Simulation summary

bare CoSi2(111) slab whose topmost trilayer is Si–Co–Si, surface Si atom (bonded to 3 Co and 3 Si, and to O and C of the adsorbate; 0.2 Å below the adsorbate-free surface's top heavy atom) beside reacted Co2(CO)8 (split into 2 × C4CoO4 (on Co and Si)), surface concentration Γ = 0.91 nm⁻² by r2SCAN on r2SCAN+rVV10 geometries (remark: other products may be lower) -> Bader charge of Si (ground state) 1.14 e, Bader charge of Si (with the core hole, counting its charge) 0.25 e
clean RuAl(110), Si atom (bonded to O and 3 C) of intact adsorbed SiMe3(OMe), surface concentration Γ = 1.00 nm⁻² by r2SCAN on r2SCAN+rVV10 geometries (remark: at best metastable, as a reacted form is lower; the hole is probably overscreened in this small cell) -> Bader charge of Si (with the core hole, counting its charge) 2.18 e, adsorbate's gain of Bader electrons with the core hole (which overstates the charge transfer) 0.37
4H-silicon carbide, C-site B adjacent to Si-site As (BC–AsSi), 4H host, defect charge 0, C site (C–Si 4 × 1.89 Å) and Si site (Si–C 4 × 1.89–1.90 Å) by r2SCAN -> Bader charge of Si (mean over 3 atoms 2.4 Å from the defect's centre) 2.58 e, Bader charge of C (mean over 2 atoms 2.4 Å from the defect's centre) -2.28 e, Bader charge of C (one atom 2.5 Å from the defect's centre) -2.28 e, Bader charge of Si (one atom 3.0 Å from the defect's centre) 2.73 e, Bader charge of Si (mean over 3 atoms 3.2 Å from the defect's centre) 2.73 e, Bader charge of C (mean over 3 atoms 3.9 Å from the defect's centre) -2.73 e
beta-silicon nitride, Si-site C adjacent to N-site C (CSi–CN), charge -3, on the N site with 3 Si at 1.73 to 1.74 Å, atom: Si with 3 N at 1.72 to 1.75 Å and 1 C at 1.81 Å, 1.8 Å from the defect by r2SCAN -> Bader charge of Si (ground state) 2.99 e, change in the Bader charge of Si (from the perfect crystal) -0.09 e
α-cristobalite SiO2(101) with 4.9 Si-CH3 per nm², surface Si atom (bonded to 3 O, and to O of the adsorbate; 2.1 Å below the adsorbate-free surface's top heavy atom) beside reacted acetylacetone (enol) (turned into C6H11O2 (with CH3 from the slab, on Si)), coverage 0.61 per nm² by r2SCAN on r2SCAN+rVV10 geometries (remark: other products may be lower) -> Bader charge of Si (ground state) 3.23 e, Bader charge of Si (with the core hole, counting its charge) 3.48 e
bare Si(100), with buckled dimers (p(2×2)), surface Si atom (bonded to 3 Si, and to Al of the adsorbate; 0.1 Å below the adsorbate-free surface's top heavy atom; one of 2 alike) beside reacted AlMe3 (split into C2H6Al (on Si) and CH3 (on Si)), coverage 0.85 per nm² by r2SCAN on r2SCAN+rVV10 geometries (remark: other products may be lower) -> Bader charge of Si (ground state) -0.30 e, Bader charge of Si (with the core hole, counting its charge) -1.42 e, range of the initial-state Si 2p3/2 shifts over the like atoms (highest less lowest) 0.28 eV
unpassivated germanium (100) in the p(2×2) tilted-dimer structure, Si atom (in Cl2HSi; bonded to H and 2 Cl, and to Ge of the surface) of reacted SiHCl3 (split into Cl2HSi (on Ge) and Cl (on Ge)), surface concentration Γ = 0.78 nm⁻² by r2SCAN on r2SCAN+rVV10 geometries (remark: other products may be lower) -> Bader charge of Si (ground state) 2.13 e, Bader charge of Si (with the core hole, counting its charge) 1.39 e, adsorbate's gain of Bader electrons with the core hole (which overstates the charge transfer) 0.70
clean GaN(10-10), Si atom (in C2H6ClSi; bonded to 2 C and Cl, and to N of the surface) of reacted SiMe3Cl (split into C2H6ClSi (on Ga and N) and CH3 (on Ga)), surface concentration Γ = 1.01 nm⁻² by r2SCAN on r2SCAN+rVV10 geometries (remark: other products may be lower) -> Bader charge of Si (ground state) 2.82 e, Bader charge of Si (with the core hole, counting its charge) 2.08 e, adsorbate's gain of Bader electrons with the core hole (which overstates the charge transfer) 0.43
Si2N2O [Cmc21], F on O's site, charge +1 by r2SCAN -> Bader charge of Si (mean over 2 atoms 1.8 Å from the defect's centre) 3.10 e, Bader charge of N (mean over 4 atoms 2.7 Å from the defect's centre) -2.30 e, Bader charge of N (mean over 2 atoms 2.8 Å from the defect's centre) -2.29 e, Bader charge of O (mean over 2 atoms 3.3 Å from the defect's centre) -1.64 e, Bader charge of Si (mean over 2 atoms 3.4 Å from the defect's centre) 3.13 e, Bader charge of N (mean over 2 atoms 3.6 Å from the defect's centre) -2.31 e
Mo(110) with one threefold-site O atom per two top-layer Mo atoms (2×1 periodicity), Si atom (in Cl3Si; bonded to 3 Cl, and to O of the surface) of reacted SiCl4 (split into Cl3Si (on O) and Cl (on Mo)), surface concentration Γ = 0.89 nm⁻² by r2SCAN on r2SCAN+rVV10 geometries (remark: other products may be lower) -> Bader charge of Si (ground state) 2.98 e, Bader charge of Si (with the core hole, counting its charge) 2.47 e, adsorbate's gain of Bader electrons with the core hole (which overstates the charge transfer) 0.68
HfO2 (amorphous, 6.7 surface OH per nm²), Si atom (bonded to 3 H and N) of intact adsorbed SiH3(NiPr2), surface concentration Γ = 0.84 nm⁻² by r2SCAN on r2SCAN+rVV10 geometries (remark: one small patch, and a learned potential made the glass) -> Bader charge of Si (ground state) 2.74 e, Bader charge of Si (with the core hole, counting its charge) 2.09 e, adsorbate's gain of Bader electrons with the core hole (which overstates the charge transfer) 0.14
clean C54-TiSi2(001) slab, Si atom (bonded to 4 F, and to Si of the surface) of intact adsorbed SiF4, surface concentration Γ = 0.64 nm⁻² by r2SCAN on r2SCAN+rVV10 geometries (remark: the thin slab distorts; the surface is metastable, as it has a lower form; a bond of the surface opens) -> Bader charge of Si (ground state) 2.38 e, Bader charge of Si (with the core hole, counting its charge) 2.16 e, adsorbate's gain of Bader electrons with the core hole (which overstates the charge transfer) 0.92
clean NiSi(010) (Pnma setting, b the shortest axis), Si atom (in I2Si; bonded to 2 I, and to 2 Si of the surface) of reacted SiI4 (split into I2Si (on Ni and Si) and 2 × I (on Ni and Si)), surface concentration Γ = 0.89 nm⁻² by r2SCAN on r2SCAN+rVV10 geometries (remark: the thin slab distorts; the surface is metastable, as it has a lower form; other products may be lower) -> Bader charge of Si (ground state) 0.39 e, Bader charge of Si (with the core hole, counting its charge) -0.55 e, adsorbate's gain of Bader electrons with the core hole (which overstates the charge transfer) 1.48
Rh(111) (clean surface), Si atom (bonded to O and 3 C) of intact adsorbed SiMe3(OMe), surface concentration Γ = 1.01 nm⁻² by r2SCAN on r2SCAN+rVV10 geometries -> Bader charge of Si (ground state) 2.89 e
bare Ru(0001), Si atom (in H3NSi3; bonded to H and N, and to 3 Ru of the surface) of reacted trisilylamine (split into H6NSi3 (on Ru) and 3 × H (on Ru)), coverage 0.99 per nm² by r2SCAN on r2SCAN+rVV10 geometries (remark: other products may be lower) -> Bader charge of Si (ground state) 2.00 e, Bader charge of Si (with the core hole, counting its charge) 1.06 e, adsorbate's gain of Bader electrons with the core hole (which overstates the charge transfer) 1.56
Co(0001) (clean surface), Si atom (in Cl2Si; bonded to 2 Cl, and to 2 Co of the surface) of reacted SiCl4 (split into Cl2Si (on Co) and 2 × Cl (on Co)), surface concentration Γ = 1.19 nm⁻² by r2SCAN on r2SCAN+rVV10 geometries (remark: other products may be lower) -> Bader charge of Si (ground state) 1.60 e, Bader charge of Si (with the core hole, counting its charge) 0.77 e, adsorbate's gain of Bader electrons with the core hole (which overstates the charge transfer) 1.40
TiN(001)/monoclinic HfO2(010)/TiN(001) capacitor with excess oxygen (7.5 atoms/nm²), added Si atom (bonded to 5 O at 1.71 to 1.78 Å; 3.4 Å into the monoclinic HfO2(010) from the electrode's outer plane) at Si on Hf's site (3.4 Å into the monoclinic HfO2(010) from the electrode's outer plane) in a stack by r2SCAN (remark: one small model of the interface) -> Bader charge of Si (ground state) 3.31 e, gain of electrons on the atom with a core hole (in the bands within about 1 eV of the Fermi level) 0.01